{"compound": "Mn2Hg5", "space_group": "P4/mbm, tetragonal", "method": "HSEsol", "magnetic moment per atom [Bohr magnetons per atom]": 1.3}
{"compound": "Cs2GeI4", "space_group": "I4/mmm, tetragonal", "system": "V_I[0] (next to 2 Ge), 35-atom cell, from the pure elements", "method": "r2SCAN meta-GGA", "formation energy [eV]": 2.3}
{"compound": "Mn2SnS6", "space_group": "C2/m, monoclinic", "method": "DFT-LDA", "maximum atom-resolved spin moment [μB]": 2.806}
{"compound": "Pd4NiIn5", "space_group": "P4/mmm", "system": "(110) surface, 4.5 Å film", "method": "HSE06 hybrid DFT", "remark": "doubtful: it includes the strain energy of another functional's geometry", "surface energy per unit area [J/m^2]": 0.9}
{"compound": "FeCoNi2", "space_group": "Pm, monoclinic", "method": "GGA-PBEsol", "remark": "doubtful: it relaxed to a cell whose proportions differ from the given one's by over 8%", "calculated E_gap [eV]": 0.0}
{"compound": "Cd4HgS3Se2", "space_group": "Cm, monoclinic", "system": "Cu_Cd (next to 4 Se), 1 in 12", "method": "r2SCAN meta-GGA", "remark": "doubtful: the moment doesn't fit the electron count, so bands are partly filled on this k-mesh", "total spin magnetic moment of the cell [μB]": 0.562, "maximum atom-resolved spin moment [μB]": 0.196}
{"compound": "Ba2NiO4(001) surface", "space_group": "I4/mmm, tetragonal", "system": "6.4 Å film", "method": "HISS", "remark": "doubtful: it includes the strain energy of another functional's geometry", "surface energy per unit area [J/m^2]": 0.3}
{"compound": "MgCd2Se3", "space_group": "Cm, monoclinic", "system": "S_Se (site 2 of 6), 1 in 12", "method": "HSE06 hybrid DFT", "remark": "doubtful: it includes the strain energy of another functional's geometry", "substitution energy E_sub [eV]": -0.1}